Calculated properties

(010) MnFe$_{2}$Co$_{8}$Ni surface [Cmm2], 10.5 Å film; MEAM (force field); surface energy per unit area: 2.1 J m-2
Mg2NiCu [Fm-3m], (110) surface, 4.3 Å film; DFT (PBEsol); surface energy per unit area: 1.1 J m-2
(010) LaCo$_{2}$Ga$_{5}$ surface [Immm], 17.1 Å film; SevenNet-l3i5 (machine-learned potential); surface energy per unit area: 1.0 J m-2
ZrCoSi [P4/nmm], (100) surface, 9.3 Å film; r2SCAN+rVV10; surface energy per unit area: 2.7 J m-2
(100) MnCoGa surface [I4mm], 4.4 Å film; DFT (PBEsol); surface energy per unit area: 2.2 J m-2
(001) SnF$_{3}$ surface [Fm$\bar{3}$m], 4.3 Å film; DFT-LDA (remark: doubtful: it includes the strain energy of another functional's geometry); surface energy per unit area: 0.3 J m-2
(010) Sr$_{3}$Au$_{2}$Ga$_{4}$ surface [C2/m], 9.0 Å film; hybrid DFT (HSE06) (remark: doubtful: it includes the strain energy of another functional's geometry); surface energy per unit area: 0.9 J m-2
(010) TiMo surface [Pmmn], 14.1 Å film; hybrid DFT (HSE06) (remark: doubtful: it includes the strain energy of another functional's geometry); surface energy per unit area: 2.8 J m-2
(100) V$_{2}$GeO$_{6}$ surface [C2/m], 20.6 Å film; vdW-DF2 (remark: doubtful: it includes the strain energy of another functional's geometry); surface energy per unit area: 0.5 J m-2
(0001) BeO surface [P6$_{3}$/m], 4.1 Å film; DFT (r2SCAN); surface energy per unit area: 1.4 J m-2
Sc4HfCu5 [P4/mmm], (101) surface, 9.4 Å film; PET-OMAD-S (machine-learned potential); surface energy per unit area: 1.7 J m-2
(100) Ruddlesden-Popper Ba$_{2}$SnO$_{4}$ surface, 10.4 Å film; DFT (PBEsol); surface energy per unit area: 0.9 J m-2